Hg5Cd12SnSe6S12 (space group Cm), (101) surface by r2SCAN+rVV10 => γ_surf 0.42 J/m^2
Bi10MnTe7 (space group C2/m, No. 12) by r2SCAN+rVV10 => average volume per atom 33.9 Å³ per atom
GdSc23SbTe11S24 (space group Pm, No. 6) by r2SCAN+rVV10 => calculated band-gap energy 0.35 eV
CsNb30C15O6 (space group Cm) by r²SCAN => enthalpy of formation -0.99 eV atom⁻¹